| Compound | Symmetry | Case | Method | E_f [eV/atom] |
|---|---|---|---|---|
| Na2ZrGeO5 | P21/c, monoclinic | - | DFT (r2SCAN) | -2.5 |
| ZrNbC2 | R-3m | - | r2SCAN+rVV10 | -0.9 |
| TaMoN | P4/nmm, tetragonal | - | revTPSS | -0.8 |
| BaNbMo2Te3 | P21/m, monoclinic | - | DFT (r2SCAN) | -0.9 |
| Bi12Sc11InO48 | C2, monoclinic | - | HSEsol | -2.0 |
| La4N3 | C2/m, monoclinic | - | r2SCAN+rVV10 | -1.4 |
| Tm2Sn2O7 | Fd-3m | - | hybrid DFT (HSE06) | -2.7 |
| Ca3PdGe3 | Cmcm | - | r2SCAN+rVV10 | -0.8 |
| V9O17 | P-1 | - | r2SCAN+U | -2.5 |
| NaGdMgWO6 | P21, monoclinic | - | r2SCAN+U | -2.9 |
| Y2Ni3 | Cmce, orthorhombic | - | DFT (r2SCAN) | -0.4 |
| Zr30Nb6C36N | Cm, monoclinic | without spin polarization | DFT (r2SCAN) | -0.9 |
| LaNiIr | Imma | - | DFT (r2SCAN) | -0.6 |
| Mg2RuGa | Fm-3m, cubic | - | DFT (r2SCAN) | 0.0 |
| FePdSb6 | Pn-3, cubic | - | r2SCAN+rVV10 | -0.1 |
| CuAl8Si7O28 | P1, triclinic | - | DFT (r2SCAN) | -2.9 |